DFT results

Calculations on the Ag_Cu + B_i defect complex in cubic Cu [Fm-3m, #225] (periodic simulation cell of 108 sites) with DFT-r2SCAN yield a Ag-B distance (in the most stable configuration found) of 2.93 Å.